Computed values

crystal & symmetry & case & theory & remark & result \\
\hline
C & Fd-3m & Ru on C's site & r²SCAN with HSE06 band edges & - & highest stable charge state 1 e; lowest stable charge state -1 e \\
otherwise bare Si(001)-(2×1) with one C atom immediately beneath the site & - & reaction Cl* + H* → HCl(g) (recombinative desorption) at neighbouring atoms of two dimers in one row (Si-Cl and Si-H), slab model with a 2.36 nm² lateral cell & HSE06-D3(BJ)//r²SCAN+rVV10 & r2SCAN+rVV10 missed its lab check on barriers; a bare dimer is flat rather than buckled in some state; a state with two lone dangling bonds may have a lower, spin-polarized form & forward activation energy 2.76 eV; effective energy barrier including the desorption step (largest climb from any state to any later state) 3.12 eV \\
In-Ga-Zn oxide (amorphous, 3:1:1 metal atomic ratio) & - & O atom (bonded to 3 In and 1 Zn; 3.68 Å from the defect) at an O vacancy holding one H (charge +1; as H on metal; the missing O was bonded to 1 In and 3 Zn; nearest metals Zn at 2.0 Å, Zn at 2.1 Å, Zn at 2.4 Å, In at 2.5 Å and In at 3.0 Å) & DFT (r2SCAN) & such values missed their lab check; a learned potential made the glass & ¹⁷O NMR quadrupolar coupling parameter C_Q 1.89 MHz; η$_Q$ 0.62 \\
amorphous In-Zn oxide (In:Zn = 1:3) & - & O atom (bonded to 1 In and 3 Zn; 3.53 Å from the defect) at an O vacancy holding two H (charge +2; as one H on metal and a hydroxyl; the missing O was bonded to 2 In and 2 Zn; nearest metals Zn at 1.8 Å, Zn at 2.3 Å, In at 2.5 Å, In at 2.6 Å and Zn at 2.8 Å) & HSE06 on r²SCAN geometries & such values missed their lab check; a learned potential made the glass & ¹⁷O NMR quadrupolar coupling parameter C_Q -2.72 MHz \\